First-principles data

Crystal	Symmetry	System	measured	Method	Calculated band-gap energy [eV]
Sc-Ir-Ga compound ScIr$_{2}$Ga	Fm$\bar{3}$m, #225	+2% (110) biaxial strain, out-of-plane dimension fixed	-	HSE06	0.0
YSi$_{2}$ (yttrium silicide)	I4/mmm, #139	-	YSi2 (phase not stated): band gap = 0 eV (metallic, no gap)	HSE03	0.0
kesterite Cu$_{2}$ZnGeTe$_{4}$	-	-	-	HSE06	0.7
VMoSi3Ge	Cm	+4.5% biaxial strain in the (100) plane, other dimensions held	-	LDA	0.0
Re-Sn compound Re$_{3}$Sn	Pm$\bar{3}$n, #223	-	-	PBEsol	0.0
Cs$_{2}$SrOsO$_{6}$ (cesium strontium osmium oxide)	Fm$\bar{3}$m, #225	-	-	HSEsol	2.4
HfZrS$_{4}$ (hafnium zirconium sulfide)	C2/m, #12	uniaxial strain ε = -3% along [010]	-	LDA	0.5
AsSCl	P3m1, #156	-	-	HSEsol	1.9